{"formula": "rubidium silver lutetium fluoride (Rb₂AgLuF₆)", "sg": "I4/m", "xc": "r²SCAN shifted to the HSE06 gap", "onset of direct absorption at 1 per μm [eV]": 6.02, "calculated onset above band gap [eV]": 1.09, "onset of direct absorption at 10 per μm [eV]": 7.96, "direct absorption at 589 nm [per μm]": 0.00, "efficiency of an ideal solar cell 0.5 μm thick by direct absorption [%]": 0.0}
{"formula": "CaSn4", "sg": "Cmcm", "case": "119Sn Mössbauer spectrum", "xc": "r²SCAN", "mean isomer shift against CaSnO3 or SnO2 [mm/s]": 2.52}
{"formula": "SrGeSeO₆", "sg": "P3̄1c", "xc": "r²SCAN", "nearest neighbours (Se–O) [Å]": 1.81, "nearest neighbours (Ge–O) [Å]": 1.89, "nearest neighbours (Sr–O) [Å]": 2.52}
{"formula": "Zr-Ti-Co compound ZrTiCo₂", "sg": "Cmcm", "xc": "r²SCAN", "magnetisation [T]": 0.37, "spin polarisation at Fermi level [%]": 57}
{"formula": "Ca-Mg-Pt-Ga compound CaMgPtGa", "sg": "C2/m", "xc": "r²SCAN", "interband ε2 (0.5 eV)": 63, "interband ε2 (0.75 eV)": 50, "interband ε2 (1 eV)": 33, "interband ε2 (1.25 eV)": 25, "interband ε2 (1.5 eV)": 21, "interband ε2 (2 eV)": 12}
{"formula": "Ti-V compound Ti₆V₇", "sg": "R3̄m", "xc": "r²SCAN", "width of hyperbolic range [eV]": 0.00, "mean interband ε2 from 800 to 2500 nm": 54}
{"formula": "silver orthosilicate", "sg": "P4₂/n", "xc": "r²SCAN shifted to the HSE06 gap", "calculated onset above band gap [eV]": 0.57, "onset of direct absorption at 10 per μm [eV]": 3.13, "direct absorption at 589 nm [per μm]": 0.00, "efficiency of an ideal solar cell 0.5 μm thick by direct absorption [%]": 9.8}
{"formula": "barium calcium gold silicide (BaCaAuSi₃)", "sg": "Fmmm", "xc": "r²SCAN", "nearest neighbours (Si–Si) [Å]": 2.32, "nearest neighbours (Au–Si) [Å]": 2.44, "nearest neighbours (Ca–Si) [Å]": 3.29, "nearest neighbours (Ba–Si) [Å]": 3.41}
{"formula": "yttrium uranium oxide (YU₂O₆)", "sg": "Imm2", "xc": "HSE06", "sizes of the largest moments within atomic spheres (U) [μB]": 1.68}
{"formula": "Ca₄Se₃Cl₂", "sg": "C2/m", "xc": "r²SCAN+rVV10", "electron density of states mass [m_e]": 0.88, "effective density of conduction states at 300 K [per cm³]": 2.1e+19, "distance to the next conduction band [eV]": 0.84, "hole mass [m_e]": 1.1, "hole density of states mass [m_e]": 1.8, "effective density of valence states at 300 K [per cm³]": 6.2e+19}
{"formula": "niobium cobalt silicide (Nb₂CoSi₂)", "sg": "Immm", "xc": "r²SCAN", "elastic constant (C11) [GPa]": 344, "elastic constant (C12) [GPa]": 154, "elastic constant (C13) [GPa]": 119, "elastic constant (C22) [GPa]": 381, "elastic constant (C23) [GPa]": 119, "elastic constant (C33) [GPa]": 428}
{"formula": "K₆Be₄O(CO₃)₆", "sg": "R3̄", "xc": "r²SCAN", "electron effective mass [electron masses]": 0.81}
{"formula": "manganese rhodium iridium oxide (MnRh₂IrO₈)", "sg": "Cmmm", "xc": "r²SCAN+U", "magnetic moment [μB per atom]": 0.1}
{"formula": "ZrCr2Al4", "sg": "I4/mmm", "xc": "r²SCAN", "colour CIELAB (L*)": 74, "colour CIELAB (a*)": 7, "colour CIELAB (b*)": -4, "colour CIELAB (C*)": 8}
{"formula": "elpasolite Cs₂NaTmBr₆", "xc": "r²SCAN+rVV10", "formation energy [eV per atom]": -2.1}
{"formula": "Pd-Au-In compound PdAuIn", "sg": "I4mm", "xc": "r²SCAN", "density [g/cm³]": 13.1}
{"formula": "Ba6N3ClF2", "sg": "P-3m1", "xc": "r²SCAN+rVV10", "electron density of states mass [m_e]": 1.4, "effective density of conduction states at 300 K [per cm³]": 4.1e+19, "distance to the next conduction band [eV]": 0.16, "hole mass [m_e]": 4.6, "hole density of states mass [m_e]": 7.9, "effective density of valence states at 300 K [per cm³]": 5.6e+20}
{"formula": "Mg-Rh-In compound MgRhIn₃", "sg": "Cmcm", "xc": "r²SCAN", "absorption of a small sphere in water (400 to 700 nm) [μm²/μm³]": 14, "absorption of a small sphere in water (700 to 1350 nm) [μm²/μm³]": 3.5}
{"formula": "nickel aluminum silicide (Ni₂AlSi)", "sg": "P6₃/mmc", "xc": "r²SCAN", "electrons per atom (filled shells, Ni 3d)": 8.9, "band centre from the Fermi level (filled shells, Ni 3d) [eV]": -2.60, "electrons per atom (filled shells, Al 3p)": 2.3, "band centre from the Fermi level (filled shells, Al 3p) [eV]": -4.44, "electrons per atom (filled shells, Si 3p)": 2.9, "band centre from the Fermi level (filled shells, Si 3p) [eV]": -4.93}
{"formula": "Mg-Rh-Cu-Ag compound MgRhCuAg", "sg": "F4̄3m", "xc": "r²SCAN", "elastic constant (C11) [GPa]": 155, "elastic constant (C12) [GPa]": 118, "elastic constant (C44) [GPa]": 81.7}
{"formula": "sodium lanthanum cadmium chloride (NaLaCdCl₆)", "sg": "P3̄1c", "xc": "r²SCAN+rVV10", "band centre from the valence band top (filled shells, Cl 3p) [eV]": -1.03}
{"formula": "barium cobalt neptunium oxide (BaCoNpO₅)", "sg": "C2/c", "xc": "r²SCAN+U shifted to the HSE06 gap", "refractive index at 589 nm (at 17° from c)": 2.08, "refractive index at 589 nm (along b)": 2.20, "refractive index at 589 nm (at 41° from a)": 2.23}
{"formula": "thallium protactinium uranium sulfide (Tl₂PaU₂S₆)", "sg": "C2/m", "xc": "r²SCAN+rVV10 shifted to the HSE06 gap", "refractive index at 589 nm (at 4° from a)": 1.83, "refractive index at 589 nm (along b)": 1.95, "refractive index at 589 nm (nearly perpendicular to the ab plane)": 2.69}
{"formula": "YNi2Sn", "sg": "P63/mmc", "xc": "r²SCAN", "absorption of a small sphere in water (400 to 700 nm) [μm²/μm³]": 23, "absorption of a small sphere in water (700 to 1350 nm) [μm²/μm³]": 7.3}